DFT results

ordered GaAs$_{0.5}$Sb$_{0.5}$ (Pmm2, No. 25) by r²SCAN (remark: without LO-TO splitting) => maximum zone-center phonon frequency (no LO-TO splitting) 258 cm^-1
MgCaO$_{2}$ (Pmmn, No. 59), +0.8% biaxial strain in the (001) plane by r²SCAN => maximum distance from Ca to its first-shell neighbors 2.392 angstrom, perpendicular strain ε$_{⊥}$ along the (001) normal -0.385 %
Cd$_{5}$PbSe$_{6}$ (R3, No. 146) by r²SCAN (remark: without LO-TO splitting) => maximum zone-center phonon frequency (no LO-TO splitting) 191 cm^-1
ordered Mg$_{0.25}$Cd$_{0.75}$S (P-43m, No. 215) by r²SCAN => atomic volume 24.7 Å^3/atom
Zr$_{3}$Pb$_{4}$O$_{10}$ (I4/mmm, No. 139) by GGA-PBEsol => CBM effective mass 0.39 m_e
ordered Mg$_{0.75}$Zn$_{0.25}$Se$_{0.5}$Te$_{0.5}$ (Amm2, No. 38) by HISS => computed energy gap 2.69 eV
In$_{2}$GaNaF$_{6}$ (R-3m, No. 166) by r²SCAN => computed energy gap 3.47 eV
TiAl3-type Ni$_{3}$Ta, -1.2% biaxial strain in the (100) plane by HSE => near-Fermi-level density of states (DOS, window half-width ≈ 0.2 eV) 0.262 states/eV per atom, Fermi velocity averaged over the Fermi surface 6.345 10⁵ m/s, energy relative to the unstrained structure 3.483 meV atom⁻¹, average in-plane stress (σ$_{xx}$ + σ$_{yy}$)/2 (tensile > 0) -4.009 GPa
Al$_{2}$Zn$_{4}$Mg (C2/m, No. 12) by optPBE-vdW (remark: doubtful) => near-Fermi-level density of states (DOS, window half-width ≈ 0.2 eV) 0.315 states/eV per atom
CuAgS (P6$_{3}$/mmc, No. 194), on the lattice of NaCuS by HSE (remark: without LO-TO splitting) => maximum zone-center phonon frequency (no LO-TO splitting) 217 cm^-1
AlPt$_{2}$Ge (Pmc2$_{1}$, No. 26) by PET-OMAD-S (machine-learned potential) (remark: doubtful: the cell and its end members may not have kept one structure) => alloy formation enthalpy from the Pnma parent compounds PtGe and PtAl -16.83 meV atom⁻¹
HgHf$_{2}$I$_{2}$Br$_{2}$ (C2/m, No. 12) by PET-OMAD-S (machine-learned potential) => Voigt–Reuss–Hill shear modulus 10.18 GPa, modulus of elasticity (Hill average) 24.96 GPa, ν$_{VRH}$ 0.226, longitudinal wave speed c$_{L}$ in a polycrystal 1.967 km s⁻¹, transverse elastic wave velocity in the polycrystal 1.171 km s⁻¹, θ$_{D}$ from elastic constants 122.8 K
MgMoAu2 (P4/mmm) by r²SCAN (remark: doubtful) => near-Fermi-level density of states (DOS, window half-width ≈ 0.2 eV) 0.487 states/eV per atom
Si$_{7}$C (P-4m2, No. 115), -1.6% biaxial strain in the (110) plane by GGA-PBEsol (remark: without LO-TO splitting) => maximum zone-center phonon frequency (no LO-TO splitting) 571 cm^-1
CdCu$_{2}$SiSe$_{2}$Te$_{2}$ (C2, No. 5) by SCAN+rVV10 (remark: doubtful: it includes the strain energy of another functional's geometry) => E$_{form}$ -0.28 eV per atom
CrCu5 (Cmmm), on the lattice of CrRh5 by GGA-PBEsol => magnetization M 0.66 Bohr magnetons per atom